Relaxed structures from a DFT study of these cases:
- the etch step (*Si)3CH + F2(g) → (*Si)2CHF + *SiF (F2 breaking the C-Si back bond) on 4H-SiC(000-1), with one H on each top C atom
- the etch step F2(g) → F (on a further H) + F (on the site's neighbour Si), with the surface's C-Si and C-H parted, which frees HF (the first reaction of F2 near the C-Si back bond of (*Si)3CH) on 4H-SiC(000-1), with one H on each top C atom

They can include metastable forms, forms that only their symmetry keeps from distorting, and reference structures, such as a clean host or a free molecule. Many lattices were held, and may come from another functional. Learned potentials proposed many of the starting structures, and made any amorphous part.

A slab (48 C, 2 F, 24 H and 48 Si atoms), relaxed in r2SCAN+rVV10 with the first 36 atoms held:
122
Lattice="10.6518 0 0 -5.3259 9.2248 0 0 0 25" pbc="T T F"
H 0 0 6
H 5.326 0 6
H 2.663 1.537 6
H 7.989 1.537 6
H 0 3.075 6
H 5.326 3.075 6
H -2.663 4.612 6
H 2.663 4.612 6
H 0 6.15 6
H 5.326 6.15 6
H -2.663 7.687 6
H 2.663 7.687 6
Si 0 0 7.491
Si 5.326 0 7.491
Si 2.663 1.537 7.491
Si 7.989 1.537 7.491
Si 0 3.075 7.491
Si 5.326 3.075 7.491
Si -2.663 4.612 7.491
Si 2.663 4.612 7.491
Si 0 6.15 7.491
Si 5.326 6.15 7.491
Si -2.663 7.687 7.491
Si 2.663 7.687 7.491
C 3.551 0 8.114
C 8.877 0 8.114
C 0.888 1.537 8.114
C 6.214 1.537 8.114
C -1.775 3.075 8.114
C 3.551 3.075 8.114
C 0.888 4.612 8.114
C 6.213 4.612 8.114
C -1.775 6.15 8.114
C 3.551 6.15 8.114
C -4.438 7.687 8.114
C 0.888 7.687 8.114
Si 0.888 1.537 10.006
Si 6.215 1.536 10.005
Si -1.774 3.074 10.006
Si 3.552 3.074 10.005
Si 0.888 4.611 10.006
Si 6.216 4.611 10.006
Si -1.774 6.148 10.006
Si 3.552 6.149 10.005
Si -4.437 7.686 10.005
Si 0.888 7.685 10.006
Si -1.774 9.223 10.005
Si 3.551 9.223 10.005
C -0.001 0 10.639
C 5.326 0.001 10.639
C 2.663 1.538 10.639
C 7.988 1.538 10.639
C 0 3.075 10.641
C 5.325 3.076 10.64
C -2.663 4.612 10.64
C 2.663 4.613 10.639
C 0 6.15 10.64
C 5.325 6.15 10.639
C -2.663 7.688 10.638
C 2.663 7.688 10.64
Si 2.666 1.534 12.524
Si 7.991 1.534 12.525
Si 0.001 3.076 12.528
Si 5.331 3.07 12.526
Si -2.655 4.608 12.529
Si 2.667 4.609 12.524
Si 0.001 6.142 12.529
Si 5.332 6.145 12.525
Si -2.659 7.682 12.524
Si 2.666 7.681 12.526
Si -5.323 9.222 12.523
Si 0.003 9.218 12.524
C 1.774 0.002 13.153
C 7.101 0 13.156
C 4.438 1.537 13.156
C 9.763 1.536 13.152
C 1.777 3.076 13.153
C 7.1 3.073 13.155
C -0.888 4.612 13.162
C 4.439 4.613 13.157
C -3.552 6.151 13.151
C 1.777 6.15 13.155
C -0.888 7.689 13.151
C 4.439 7.687 13.156
Si -0.892 1.551 15.049
Si 1.764 3.084 15.05
Si 1.772 0.003 15.051
Si 7.094 0.008 15.053
Si 4.433 1.542 15.051
Si 7.101 3.092 15.055
Si -0.897 4.625 15.083
Si 4.433 4.621 15.054
Si -3.545 6.154 15.053
Si 1.758 6.157 15.055
Si -0.897 7.684 15.053
Si 4.435 7.693 15.052
C -0.001 0.003 15.64
C 2.661 1.54 15.64
C 7.988 1.54 15.641
C 0.003 3.069 15.633
C 5.324 3.075 15.641
C 2.66 4.614 15.641
C 7.979 4.613 15.636
C 0.003 6.159 15.636
C 5.328 6.152 15.642
C -2.667 7.693 15.631
C 2.664 7.689 15.641
C -0.003 9.224 15.641
H 0.003 0.006 16.742
H 2.658 1.537 16.742
H 8 1.557 16.743
H -0.027 3.12 16.736
H 5.332 3.079 16.744
H 2.64 4.612 16.743
H -2.604 4.663 16.738
H -0.073 6.122 16.738
H 5.349 6.152 16.744
H -2.626 7.621 16.733
H 2.657 7.684 16.744
H -0.013 9.205 16.743
F -0.846 4.548 17.962
F -1.853 6.248 18.047

A slab (48 C, 2 F, 24 H and 48 Si atoms), relaxed in r2SCAN+rVV10 with the first 36 atoms held:
122
Lattice="10.6518 0 0 -5.3259 9.2248 0 0 0 25" pbc="T T F"
H 0 0 6
H 5.326 0 6
H 2.663 1.537 6
H 7.989 1.537 6
H 0 3.075 6
H 5.326 3.075 6
H -2.663 4.612 6
H 2.663 4.612 6
H 0 6.15 6
H 5.326 6.15 6
H -2.663 7.687 6
H 2.663 7.687 6
Si 0 0 7.491
Si 5.326 0 7.491
Si 2.663 1.537 7.491
Si 7.989 1.537 7.491
Si 0 3.075 7.491
Si 5.326 3.075 7.491
Si -2.663 4.612 7.491
Si 2.663 4.612 7.491
Si 0 6.15 7.491
Si 5.326 6.15 7.491
Si -2.663 7.687 7.491
Si 2.663 7.687 7.491
C 3.551 0 8.114
C 8.877 0 8.114
C 0.888 1.537 8.114
C 6.214 1.537 8.114
C -1.775 3.075 8.114
C 3.551 3.075 8.114
C 0.888 4.612 8.114
C 6.213 4.612 8.114
C -1.775 6.15 8.114
C 3.551 6.15 8.114
C -4.438 7.687 8.114
C 0.888 7.687 8.114
Si 3.551 -0.001 10.007
Si 8.876 0 10.006
Si 0.891 1.532 10.002
Si 6.214 1.539 10.006
Si -1.775 3.073 10.005
Si 3.551 3.076 10.006
Si 0.889 4.611 10.005
Si 6.207 4.612 10.002
Si -1.776 6.151 10.006
Si 3.549 6.15 10.006
Si -4.438 7.686 10.007
Si 0.891 7.693 10.002
C 0 0 10.638
C 5.327 0 10.639
C 2.663 1.538 10.638
C 7.989 1.538 10.642
C 0.003 3.069 10.63
C 5.326 3.075 10.641
C 2.662 4.613 10.642
C 7.983 4.612 10.629
C 5.325 6.149 10.639
C 0.003 6.154 10.629
C -2.662 7.686 10.643
C 2.663 7.687 10.641
Si 5.331 0.006 12.524
Si 2.667 1.541 12.523
Si 7.991 1.54 12.528
Si 0.014 3.052 12.525
Si 5.324 3.075 12.528
Si 2.66 4.612 12.527
Si 7.967 4.606 12.524
Si 5.319 6.148 12.524
Si 0.017 6.166 12.524
Si -2.661 7.684 12.53
Si 2.663 7.689 12.527
Si 5.322 9.223 12.522
C -0.886 4.61 12.947
C 1.773 0.003 13.136
C 4.439 1.537 13.149
C 7.097 6.142 13.149
C -0.88 7.687 13.149
C 4.439 7.687 13.149
C 7.104 0.002 13.152
C -0.887 1.537 13.16
C 1.776 3.075 13.16
C 7.101 3.074 13.163
C 4.435 4.612 13.152
C 1.776 6.15 13.163
Si 1.764 0.021 15.039
Si 7.103 0 15.046
Si 4.437 1.536 15.043
Si 4.438 4.61 15.046
Si 4.44 7.688 15.043
Si -0.89 1.548 15.052
Si 1.769 3.082 15.052
Si 7.11 3.075 15.055
Si 1.772 6.143 15.055
Si 7.101 6.13 15.053
Si -0.866 7.678 15.053
C -2.661 7.688 15.473
C 5.328 0 15.636
C 10.649 0.003 15.634
C 2.663 1.543 15.633
C 7.99 1.537 15.638
C 5.328 3.074 15.633
C 2.664 4.612 15.638
C 5.326 6.149 15.636
C 2.664 7.686 15.633
C 0.031 3.022 15.758
C 7.928 4.61 15.769
C 0.035 6.202 15.77
Si -0.886 4.611 16.126
H 0.008 0.002 16.737
H 5.321 0 16.739
H 2.661 1.528 16.735
H 7.992 1.537 16.741
H 5.323 3.071 16.736
H 2.661 4.608 16.741
H 5.325 6.152 16.739
H 2.666 7.688 16.736
H 0.227 2.684 16.794
H 7.538 4.61 16.805
H 0.228 6.54 16.806
H -2.592 8.059 17.259
F -0.881 4.603 17.756
F -2.569 8.379 18.156

A slab (48 C, 2 F, 24 H and 48 Si atoms), relaxed in r2SCAN+rVV10 with the first 36 atoms held:
122
Lattice="10.6518 0 0 -5.3259 9.2248 0 0 0 25" pbc="T T F"
H 0 0 6
H 5.326 0 6
H 2.663 1.537 6
H 7.989 1.537 6
H 0 3.075 6
H 5.326 3.075 6
H -2.663 4.612 6
H 2.663 4.612 6
H 0 6.15 6
H 5.326 6.15 6
H -2.663 7.687 6
H 2.663 7.687 6
Si 0 0 7.491
Si 5.326 0 7.491
Si 2.663 1.537 7.491
Si 7.989 1.537 7.491
Si 0 3.075 7.491
Si 5.326 3.075 7.491
Si -2.663 4.612 7.491
Si 2.663 4.612 7.491
Si 0 6.15 7.491
Si 5.326 6.15 7.491
Si -2.663 7.687 7.491
Si 2.663 7.687 7.491
C 3.551 0 8.114
C 8.877 0 8.114
C 0.888 1.537 8.114
C 6.214 1.537 8.114
C -1.775 3.075 8.114
C 3.551 3.075 8.114
C 0.888 4.612 8.114
C 6.213 4.612 8.114
C -1.775 6.15 8.114
C 3.551 6.15 8.114
C -4.438 7.687 8.114
C 0.888 7.687 8.114
Si 3.551 0 9.999
Si 8.875 0.001 10
Si 0.884 1.545 10.01
Si 6.214 1.535 10.001
Si -1.772 3.081 10.013
Si 3.552 3.076 10
Si 0.882 4.612 10.012
Si 6.223 4.612 10.01
Si -1.772 6.145 10.013
Si 3.548 6.15 9.997
Si -4.438 7.689 9.998
Si 0.882 7.678 10.011
C 0 0.001 10.629
C 2.665 1.537 10.628
C 7.988 1.538 10.633
C 5.329 3.074 10.633
C 2.664 4.613 10.629
C 5.323 6.151 10.625
C -2.663 7.688 10.632
C 2.661 7.688 10.63
C -0.001 9.222 10.632
C -0.004 3.082 10.663
C -2.654 4.614 10.667
C -0.005 6.139 10.667
Si 0 0.001 12.504
Si 2.667 1.538 12.504
Si 7.993 1.535 12.51
Si 5.327 3.076 12.51
Si 2.664 4.613 12.505
Si 5.311 6.151 12.495
Si -2.661 7.695 12.507
Si 2.657 7.688 12.506
Si -0.001 9.221 12.511
Si -0.017 3.099 12.571
Si -2.624 4.615 12.575
Si -0.019 6.116 12.58
C 1.776 0.004 13.138
C 7.099 0.002 13.142
C 4.444 1.536 13.136
C 9.762 1.527 13.137
C 1.789 3.074 13.13
C 7.106 3.077 13.146
C 4.44 4.611 13.136
C 1.784 6.149 13.141
C 7.084 6.161 13.128
C -0.893 7.688 13.147
C 4.432 7.69 13.13
C -0.894 4.603 13.32
Si 1.784 0.005 15.027
Si 7.097 0.008 15.031
Si 4.459 1.53 15.022
Si 9.78 1.503 15.01
Si 1.835 3.043 14.999
Si 7.1 3.044 15.007
Si 4.431 4.608 15.024
Si 1.809 6.163 15.018
Si 6.955 6.251 14.973
Si -0.885 7.685 15.025
Si 4.406 7.708 15.015
C 2.703 1.522 15.62
C 8.011 1.549 15.628
C 5.338 3.076 15.619
Si -0.651 4.534 15.624
C 2.663 4.602 15.619
C 5.243 6.177 15.619
C -2.675 7.674 15.619
C 2.659 7.714 15.625
C 0.002 9.224 15.626
C 5.334 9.202 15.618
C 0.128 2.899 15.678
C 0.081 6.231 15.698
C 7.697 4.69 15.781
H -2.092 5.389 15.825
H 5.323 0.004 16.729
H 2.691 1.546 16.722
H 8.01 1.557 16.73
H 0.258 2.681 16.747
H 5.343 3.071 16.719
H 2.659 4.594 16.722
H 5.29 6.179 16.717
H -2.703 7.663 16.722
H 2.667 7.7 16.726
H 5.318 9.209 16.72
H 0.208 6.441 16.771
F 7.268 4.654 17.126
F -0.889 4.504 17.305
